Calculated properties

Q: What does r²SCAN+rVV10 give for Ga3Co4Ge in P4/mmm (under uniaxial strain of +1% in the [110] direction)?
A: The volume is 12 Å³/atom.

Q: What does r2SCAN meta-GGA give for Sn2BeMgP2As2 in P1 (remark: without LO-TO splitting)?
A: The highest zone-center phonon frequency is 520 cm-1.

Task: estimate the HSE06 hybrid DFT result for TaCa3O4 in P2/c (remark: without LO-TO splitting).
Answer: highest zone-center phonon frequency 498 cm-1

Q: What does r²SCAN+D3(BJ) give for InSbO4 in P21/c?
A: The static dielectric constant is 12.

Q: What does HSEsol give for CrLi8 in I4/mmm (on the lattice of CrAu8)?
A: The net magnetic moment is 0.6 μB/atom.

Task: estimate the r2SCAN meta-GGA result for ZrYF6 in Fm-3m (under uniaxial strain of +1% in the [110] direction) (remark: without LO-TO splitting).
Answer: highest zone-center phonon frequency 531 cm-1

Q: What does r2SCAN meta-GGA give for MgCN2 in R-3m (shear strain of +0.75% between the [11-20] and [1-100] directions)?
A: The lowest optical phonon at the zone centre (negative if imaginary) is 258.9 cm⁻¹, the mean electronic relative permittivity is 3.208 and the long-wavelength refractive index (mean over directions) is 1.791.

Q: What does GGA-PBEsol give for Hg2Zn4S5Se in R3m (+1% biaxial strain in the (0001) plane) (remark: without LO-TO splitting)?
A: The highest zone-center phonon frequency is 328 cm-1.

Task: estimate the HSE06 hybrid DFT result for Al5P2As2Sb in R3m.
Answer: formation energy -0.6 eV/atom

Task: estimate the GGA-PBEsol result for Zn4Sn3GeN8 in P1 (at 15 GPa).
Answer: volume 12 Å³/atom

Task: estimate the r²SCAN+D3(BJ) result for HgTlBiSnBr4 in Cm.
Answer: volume 35 Å³/atom

Q: What does r2SCAN meta-GGA give for Hg3BeTeS3 in R3m (under uniaxial strain of -2.4% in the [1-100] direction)?
A: The volume is 25 Å³/atom.

Task: estimate the WC result for ZnTi2N MAX phase ((0001) biaxial strain, ε = +1%).
Answer: density of states within about 0.2 eV of the Fermi level 0.509 states/eV per atom

Task: estimate the HSE12s result for ordered Si3Sn0.5Ge1.5C in Fmm2.
Answer: bulk modulus 102 GPa

Task: estimate the HSE06 hybrid DFT result for AlFeLa2O6 in I4/m (remark: not the ground state).
Answer: formation energy -3.1 eV/atom

Task: estimate the r2SCAN meta-GGA result for SnZnAuZr in Pmmm.
Answer: phonon-limited resistivity at 300 K 22 μΩ cm

Task: estimate the GGA-PBEsol result for PdMgO3 in P6322.
Answer: formation energy -1.3 eV/atom

Task: estimate the GGA-PBEsol result for InAgGeSe4 in I-4.
Answer: volume 25 Å³/atom

Q: What does GGA-PBEsol give for TiVC2 in R-3m?
A: The resistivity times mean free path, ρλ (in the basal plane) is 10.76 10⁻¹⁶ Ω m² and the resistivity times mean free path, ρλ (along c) is 9.789 10⁻¹⁶ Ω m².

Q: What does HSE06 hybrid DFT give for ordered Mg0.75Hg0.25Te in P-43m ([001] axis strained by +3%, remaining dimensions unchanged)?
A: The calculated smallest direct gap is 1.848 eV, the energy relative to the unstrained cell is 4.626 meV/atom and the uniaxial stress, positive in tension is 1.435 GPa.

Q: What does GGA-PBEsol give for La2Si2O7 in C2/m?
A: The mean electron effective mass is 0.64 m_e.

Task: estimate the r2SCAN meta-GGA result for SnTiSc2O7 in Cm.
Answer: lowest optical phonon at the zone centre (negative if imaginary) 86.23 cm⁻¹, mean electronic relative permittivity 3.884 and long-wavelength refractive index (mean over directions) 1.971

Q: What does r²SCAN+D3(BJ) give for ordered In1.5Al0.5S3 in Cm?
A: The lowest optical phonon at the zone centre (negative if imaginary) is -37.40 cm⁻¹.

Task: estimate the HISS result for GaBiO3 in Cm.
Answer: calculated band gap 3.9 eV

Task: estimate the SCAN result for AlB2 in P6/mmm (-1.2% uniaxial strain along [11-20]).
Answer: calculated band gap 0.0 eV

Q: What does r2SCAN meta-GGA give for ordered Sr2Sn0.5Ge0.5O4 in C2/m?
A: The bulk modulus is 130 GPa.

Task: estimate the DFT-LDA result for ordered Al0.5In0.5SiS3 in Cm ([100] axis strained by +2.4%, remaining dimensions unchanged).
Answer: calculated band gap 1.0 eV

Q: What does r²SCAN+SOC give for Al2Ag2Mg in C2/m ((001) biaxial strain, ε = +3.6%) (remark: doubtful)?
A: The energy relative to the unstrained cell is 14.59 meV/atom.

Q: What does MACE-MPA-0 (machine-learned potential) give for ZrPtPdAu in Pmmm (remark: without LO-TO splitting)?
A: The highest zone-center phonon frequency is 178 cm-1.

Task: estimate the HSE12s result for IrTa in P4/mmm (remark: without LO-TO splitting).
Answer: highest zone-center phonon frequency 180 cm-1

Task: estimate the DFT-LDA result for GaAg2BSe3S in P1.
Answer: hole mass (harmonic mean over directions) 0.683 m_e and energy of mixing from Ag2GaBS4 and Ag2GaBSe4 in the I-4 structure -0.405 meV/atom

Task: estimate the DFT-LDA result for TaRbN2 in R-3m.
Answer: hole mass (harmonic mean over directions) 0.336 m_e